rev-vdW-DF2 predicts that Sr2CaPbS4 (P2/m) has a conduction-band effective mass of 0.48 m_0.
rVV10 gives ordered GeS$_{0.5}$Te$_{0.5}$ (R3m) (remark: without LO-TO splitting) a highest Γ-point phonon frequency of 216 1/cm.
DFT-PBEsol gives Zn$_{2}$ZrO$_{4}$ (Imma) a low-frequency dielectric constant of 19.4.
CHGNet 0.3.0 (machine-learned potential) predicts that CoAsS (Pmn2$_{1}$) (+2.4% [010]/[001] shear strain) has a frequency of the lowest Γ-point optical mode (negative values denote imaginary frequencies) of 86.68 1/cm.